Relaxed structures from a DFT study of an O vacancy holding one H in amorphous In-Y oxide (In:Y = 5:1)

They can include metastable forms and reference structures, such as a clean host or a free molecule. Learned potentials proposed many of the starting structures, and made any amorphous part.

A periodic cell (HIn50O89Y10, charge +1), relaxed in HSE06:
150
Lattice="12.629 0 0 0 12.629 0 0 0 12.629" pbc="T T T"
O 9.525 3.887 0.437
O 11.993 5.561 0.438
In 6.855 6.853 0.443
O 5.675 8.486 0.486
O 1.153 12.454 0.616
O 9.23 7.247 0.673
O 12.09 8.262 0.727
In 0.185 10.29 0.725
In 9.249 0.093 0.902
In 1.023 4.147 0.858
O 10.967 1.244 1.017
O 3.092 3.714 1.187
In 6.834 9.99 1.277
Y 3.246 11.804 1.297
In 7.625 3.65 1.414
In 3.654 5.863 1.422
O 2.114 9.82 1.564
O 7.577 11.828 1.661
O 5.649 2.839 1.764
In 3.938 8.642 1.783
O 8.281 1.743 1.904
In 10.712 3.243 2.001
In 12.512 0.47 2.12
O 7.257 5.651 2.066
O 1.453 5.855 2.098
In 6.431 0.844 2.185
O 0.193 2.872 2.317
O 4.925 10.508 2.298
In 12.102 6.747 2.363
O 4.398 0.635 2.624
In 9.039 6.975 2.721
O 7.873 8.813 2.682
O 12.325 10.876 2.657
O 10.547 5.323 2.916
In 3.965 2.924 3.038
O 4.027 5.135 3.377
O 10.698 8.082 3.491
O 3.033 8.197 3.647
O 7.917 3.763 3.822
O 2.634 11.534 3.772
O 9.968 12.145 3.754
Y 1.403 9.665 3.894
In 10.686 10.159 3.856
O 0.159 0.7 4.124
O 10.74 2.77 4.052
In 2.251 6.163 4.114
O 0.523 7.436 4.133
Y 6.226 5.356 4.207
In 4.742 11.708 4.217
O 6.617 0.282 4.271
O 5.691 7.438 4.352
O 2.557 2.28 4.486
In 0.361 2.974 4.452
O 8.334 6.494 4.637
O 5.358 3.186 4.654
In 9.683 4.476 4.744
In 7.311 8.677 4.682
In 7.357 2.217 5.041
In 8.229 11.844 5.019
In 1.973 0.341 5.098
O 1.044 4.763 5.129
In 10.862 0.886 5.155
O 9.009 9.946 5.166
In 4.213 8.486 5.315
O 12.209 9.717 5.335
O 5.625 10.119 5.309
In 11.704 7.432 5.634
O 8.876 1.02 5.955
O 3.908 0.159 6.118
In 4.101 2.477 6.144
O 3.097 6.549 6.081
O 2.506 9.71 6.053
O 10.656 5.608 6.191
O 12.187 2.131 6.252
O 6.567 5.583 6.547
O 8.721 3.714 6.617
In 8.645 6.566 6.718
O 6.175 1.938 6.772
O 7.592 8.405 6.809
O 10.69 11.884 6.805
O 7.475 11.366 7.024
O 1.185 12.345 7.02
In 12.469 10.754 7.07
Y 1.522 5.025 7.193
O 10.322 8.072 7.165
O 2.371 2.76 7.325
O 0.387 7.166 7.384
O 4.582 8.284 7.448
Y 9.266 9.95 7.543
In 6.859 3.78 7.612
In 4.832 6.18 7.607
In 2.308 8.058 7.559
In 6.118 9.691 7.603
In 2.988 11.337 7.64
O 4.693 4.019 7.712
In 6.055 0.203 7.823
In 9.468 0.487 8.052
Y 0.354 1.742 8.196
Y 10.299 4.123 8.227
O 12.595 4.077 8.369
O 4.908 11.202 8.488
O 8.979 5.998 8.68
O 2.867 6.213 8.719
O 2.057 9.748 8.681
O 11.695 9.856 8.727
O 10.664 1.966 8.796
In 11.482 7.756 8.925
O 7.692 0.464 9.053
In 3.593 2.819 9.123
O 7.523 9.445 9.248
O 5.011 1.336 9.386
O 9.638 11.343 9.434
O 7.552 3.419 9.495
O 5.8 6.416 9.553
In 7.925 7.454 9.79
O 2.482 12.265 9.829
O 1.685 2.554 9.906
O 12.239 6.455 10.338
O 12.285 0.472 10.399
In 0.366 4.326 10.428
O 10.783 4.081 10.466
O 9.955 7.977 10.54
In 11.452 11.18 10.463
In 2.252 10.248 10.64
In 7.881 11.176 10.564
In 7.26 1.616 10.703
O 4.308 3.992 10.666
In 6.437 4.705 10.704
Y 3.707 6.163 10.737
In 4.433 12.397 10.709
Y 10.826 2.03 11.261
O 0.351 10.026 11.307
In 1.478 1.046 11.412
O 7.863 6.084 11.395
O 2.471 8.086 11.387
O 6.389 12.383 11.377
O 9.042 0.791 11.55
O 1.81 5.346 11.679
Y 10.128 5.676 11.81
O 0.22 2.815 12.037
In 0.592 7.093 12.04
O 3.705 10.844 11.963
O 6.642 3.066 12.056
O 3.532 1.116 12.2
H 2.882 8.362 12.218
O 8.08 9.878 12.165
O 5.19 5.635 12.429
In 9.933 8.977 12.42
In 4.54 2.937 12.514
O 10.742 10.925 12.575

A periodic cell (HIn50O89Y10, charge +1), relaxed in r2SCAN:
150
Lattice="12.629 0 0 0 12.629 0 0 0 12.629" pbc="T T T"
In 6.913 6.937 0.527
O 1.084 12.414 0.516
O 9.325 3.912 0.603
O 12.127 8.119 0.597
In 0.199 10.273 0.644
O 11.853 5.208 0.707
In 1.089 4.138 0.766
O 9.224 7.13 0.783
O 5.629 8.509 0.783
O 10.924 1.35 1.069
O 3.112 3.608 1.105
O 7.327 12.016 1.129
Y 3.163 11.963 1.277
In 9.19 0.289 1.412
In 3.718 5.623 1.414
O 2.084 9.792 1.53
In 6.879 10.055 1.5
O 5.64 2.921 1.717
In 7.602 3.673 1.693
In 3.945 8.971 1.783
In 10.898 3.524 1.91
O 1.698 5.984 1.915
In 12.563 0.561 2.049
In 6.169 0.747 2.153
O 7.138 5.732 2.184
O 0.343 2.842 2.278
In 12.145 6.748 2.284
O 4.962 10.717 2.437
O 4.177 0.853 2.489
O 8.018 1.707 2.473
O 12.307 10.845 2.59
In 9.058 6.964 2.846
O 7.902 8.879 2.844
In 3.896 2.905 3.023
O 10.589 5.389 3.083
O 4.045 5.164 3.378
O 10.745 8.123 3.412
O 3.151 8.2 3.522
O 2.495 11.704 3.523
O 9.749 12.066 3.464
Y 1.429 9.737 3.822
O 10.777 2.734 3.91
In 10.673 10.167 3.852
O 7.957 3.893 3.957
O 0.567 7.475 4.013
O 0.055 0.638 4.082
In 2.278 6.22 4.077
O 6.423 0.059 4.198
Y 6.246 5.361 4.333
In 0.359 2.973 4.414
O 2.485 2.322 4.49
In 4.557 11.495 4.463
O 5.347 3.165 4.564
O 5.665 7.398 4.611
In 7.297 2.073 4.727
O 8.306 6.614 4.732
In 9.819 4.345 4.855
In 7.336 8.62 4.88
In 1.893 0.352 5.044
O 0.971 4.835 4.983
In 10.822 0.853 5.061
In 8.047 11.741 5.105
O 12.299 9.712 5.308
O 9.046 9.955 5.268
In 4.145 8.451 5.451
O 5.812 10.077 5.515
In 11.765 7.428 5.576
O 2.948 10.18 5.63
O 8.853 0.976 5.741
O 3.814 0.229 6.033
In 4.144 2.419 6.126
O 2.981 6.634 6.075
O 12.136 2.174 6.198
O 10.762 5.608 6.198
O 6.202 1.787 6.567
O 6.737 5.448 6.646
O 8.925 3.696 6.718
O 10.789 11.862 6.748
In 8.738 6.477 6.782
O 10.321 8.071 7.003
O 1.151 12.394 6.978
Y 1.41 4.973 7.095
O 7.602 8.332 7.062
In 12.572 10.616 7.151
O 7.667 11.464 7.241
O 2.388 2.848 7.264
O 0.363 7.081 7.486
In 7.042 3.458 7.613
In 4.951 6.059 7.595
O 4.493 8.182 7.592
Y 9.304 9.921 7.647
In 3.001 11.423 7.578
O 4.902 3.889 7.708
In 6.085 9.622 7.813
In 6.207 0.262 7.99
In 9.53 0.421 7.968
Y 0.352 1.69 8.121
In 2.29 7.84 8.055
O 1.725 9.842 8.199
O 4.939 11.283 8.348
Y 10.279 3.998 8.43
O 12.558 4.038 8.409
O 2.968 5.792 8.611
O 7.854 1.328 8.664
O 11.497 9.684 8.713
O 10.782 1.84 8.84
O 9.327 6.151 8.793
In 11.248 7.487 8.856
In 3.593 2.934 9.085
O 4.928 1.368 9.346
O 7.555 9.47 9.422
O 7.862 3.72 9.526
O 9.641 11.457 9.503
O 5.834 6.422 9.575
O 1.71 2.489 9.849
In 7.927 7.457 9.834
H 4.172 9.469 9.835
O 2.552 12.098 9.791
O 12.376 0.266 10.349
O 12.007 6.263 10.424
O 2.233 7.83 10.363
In 11.58 10.956 10.386
In 0.358 4.229 10.454
In 2.59 9.999 10.519
O 9.925 7.972 10.633
In 4.507 12.296 10.637
In 7.535 1.668 10.674
O 10.771 3.855 10.666
O 4.348 4.033 10.729
In 6.46 4.682 10.668
Y 3.695 6.205 10.664
O 6.572 12.365 10.658
In 8.114 11.059 10.889
In 1.56 0.909 11.276
Y 10.934 1.747 11.288
O 0.616 9.803 11.258
O 7.798 6.094 11.471
In 0.64 7.384 11.617
O 1.744 5.419 11.685
O 9.039 0.693 11.777
Y 10.091 5.571 11.846
O 0.31 2.672 12.025
O 6.651 3.005 11.979
O 3.574 1.014 12.136
O 3.817 10.877 12.112
O 8.061 9.643 12.389
O 10.864 10.736 12.403
In 4.593 2.783 12.451
O 4.992 5.987 12.53
In 10.001 8.84 12.536

A periodic cell (HIn50O89Y10, charge +1), relaxed in HSE06:
150
Lattice="12.629 0 0 0 12.629 0 0 0 12.629" pbc="T T T"
In 10.025 8.811 0.152
In 6.837 6.892 0.548
O 12.259 8.089 0.505
O 1.109 12.444 0.512
In 0.238 10.254 0.625
O 9.311 3.925 0.687
O 11.826 5.194 0.724
O 5.59 8.515 0.731
In 1.08 4.142 0.767
O 9.087 7.044 0.753
O 10.944 1.377 1.106
O 3.106 3.611 1.125
O 7.361 12.012 1.226
Y 3.17 11.969 1.265
In 9.19 0.348 1.413
In 3.689 5.612 1.497
O 2.109 9.825 1.537
In 6.846 10.053 1.454
O 5.649 2.923 1.707
In 7.594 3.689 1.758
In 3.945 8.976 1.787
O 1.661 5.981 1.94
In 12.569 0.542 2.046
In 10.906 3.564 1.952
In 6.175 0.74 2.19
O 7.025 5.705 2.214
In 12.091 6.802 2.201
O 0.338 2.892 2.296
O 4.949 10.718 2.43
O 4.187 0.868 2.453
O 8.005 1.72 2.521
O 10.583 8.487 2.553
O 12.385 10.904 2.572
In 9.021 7.03 2.815
O 7.679 8.768 2.815
In 3.902 2.9 3.029
O 10.568 5.519 3.117
O 3.966 5.158 3.458
O 3.099 8.185 3.497
O 2.509 11.734 3.532
O 9.812 12.11 3.459
Y 1.439 9.786 3.814
In 10.726 10.187 3.764
O 10.796 2.823 3.947
O 7.957 3.906 3.997
O 0.352 7.49 3.996
O 0.069 0.68 4.067
In 2.157 6.26 4.072
O 6.444 0.037 4.223
In 0.382 3.003 4.421
Y 6.23 5.351 4.351
O 2.494 2.337 4.498
In 4.555 11.483 4.472
O 5.361 3.149 4.557
In 7.33 2.064 4.732
O 8.339 6.653 4.718
O 5.607 7.327 4.736
In 9.802 4.412 4.868
In 7.265 8.613 4.852
In 1.895 0.374 5.048
In 10.845 0.903 5.05
In 8.132 11.747 5.045
O 0.939 4.863 5.057
O 9.072 9.927 5.135
O 12.286 9.706 5.285
In 4.078 8.435 5.456
O 5.755 10.028 5.489
O 2.951 10.201 5.601
O 8.887 0.97 5.729
In 11.921 7.329 5.796
O 3.82 0.243 6.027
In 4.175 2.418 6.123
O 2.701 6.838 6.057
O 12.192 2.15 6.187
O 10.735 5.61 6.257
O 6.239 1.802 6.562
O 8.971 3.647 6.722
O 6.805 5.457 6.677
In 8.753 6.55 6.787
O 10.771 11.836 6.764
O 10.369 8.081 7.021
O 7.639 8.389 6.976
O 1.155 12.386 6.968
Y 1.471 4.963 7.149
In 12.568 10.612 7.14
O 7.676 11.425 7.165
O 2.449 2.865 7.274
In 7.086 3.459 7.594
O 0.346 7.04 7.637
O 4.533 8.13 7.575
Y 9.332 9.94 7.562
In 3.003 11.421 7.578
O 4.953 3.889 7.726
In 5.07 6.063 7.691
In 6.097 9.604 7.749
In 6.23 0.236 7.918
In 9.568 0.414 7.997
Y 0.367 1.697 8.119
In 2.315 7.843 8.063
O 1.717 9.829 8.131
O 4.972 11.268 8.274
Y 10.279 4.007 8.442
O 12.579 4.022 8.411
O 3.044 5.814 8.571
O 7.862 1.226 8.7
O 11.491 9.695 8.729
O 10.811 1.844 8.829
O 9.314 6.202 8.805
In 11.19 7.524 8.955
In 3.64 2.881 9.091
O 4.976 1.32 9.319
O 7.541 9.382 9.39
O 7.899 3.68 9.488
O 9.615 11.427 9.517
O 5.848 6.394 9.644
H 4.122 9.546 9.721
O 1.737 2.464 9.831
O 2.581 12.106 9.755
In 7.968 7.434 9.954
O 12.362 0.248 10.382
O 11.994 6.242 10.429
O 2.293 7.822 10.354
In 11.558 10.938 10.422
In 0.337 4.213 10.455
In 2.601 10.019 10.515
In 6.488 4.6 10.631
In 4.521 12.298 10.632
In 7.53 1.567 10.696
O 10.756 3.853 10.677
O 4.364 4.005 10.723
Y 3.697 6.148 10.685
O 9.927 7.942 10.782
In 8.077 10.908 10.823
O 6.582 12.28 10.764
O 0.654 9.841 11.228
In 1.564 0.9 11.261
Y 10.953 1.756 11.311
O 7.746 6.014 11.503
In 0.681 7.359 11.541
O 1.728 5.388 11.662
O 9.074 0.784 11.843
O 6.618 2.932 11.922
Y 10.07 5.56 11.885
O 0.328 2.685 12.011
O 3.579 1.026 12.102
O 3.811 10.896 12.093
O 8.102 9.64 12.424
O 10.91 10.674 12.431
In 4.585 2.783 12.468
O 4.893 6.002 12.588
